We ran r2SCAN with independent particles and G0W0's gap, at 589 nm on AlSbO4 [P-421m] and found that its birefringence at 589 nm (if below the direct band gap) is 0.074 and its refractive index at 589 nm (for photon energies below the direct gap) is 1.85.